Simulation summary

Crystal & Space group & Theory & Bulk modulus [GPa] & measured \\
\hline
Sc$_3$Ni$_3$Si & Cmcm, orthorhombic & DFT (r2SCAN) & 119 & - \\
V3Mo7Se18 & R-3m & DFT (r2SCAN) & 51 & - \\
ZrSe$_2$S & P2$_1$/m, monoclinic & r2SCAN+rVV10 & 41 & - \\
Fe2TiO5 & C2/c & r2SCAN+U & 205 & - \\
Li2PtIn & P4/nmm & DFT (r2SCAN) & 68 & - \\
HfS$_2$ & P6$_3$/mmc, hexagonal & r2SCAN+D4 & 39 & HfS2 (P-3m1): bulk modulus 31.9 GPa \\
CuPt-type InGaAs$_2$ & - & r2SCAN+rVV10 & 65 & - \\
TbNbO$_4$ & I4$_1$/amd, tetragonal & DFT (r2SCAN) & 139 & - \\
Ta$_5$B$_{12}$ & R$\bar{3}$m, rhombohedral & DFT (r2SCAN) & 291 & - \\
Sc3Se4 & Pm-3m & DFT (r2SCAN) & 81 & - \\
normal spinel ZnFe$_2$O$_4$ & - & r2SCAN+U & 184 & bulk modulus 174.8 GPa (franklinite, adiabatic, ultrasonic) \\
YInO$_2$F$_2$ & P2$_1$, monoclinic & DFT (r2SCAN) & 61 & - \\